Calculated properties

## RbK2Bi (space group Fm-3m), Ba_Rb center, 1/8 substitution
hybrid DFT (HSE06) results
computed largest spacing between adjacent energy levels near the Fermi level: 0.484 eV
largest single-site spin moment (m_max): 0.037 μB

## Ti2IrGe2 (space group C2/m)
DFT (PBEsol) results
lowest ω_opt(Γ) (< 0 if imaginary): 78.82 cm^-1

## RuPdGa2 (space group P4/mmm)
DFT-LDA results
remark: doubtful: it includes the strain energy of another functional's geometry
formation energy per atom: -0.51 eV atom⁻¹

## Sr6IrRhC6P4N2 (space group Pm)
rVV10 results
remark: doubtful: it includes the strain energy of another functional's geometry
formation energy per atom: -0.43 eV atom⁻¹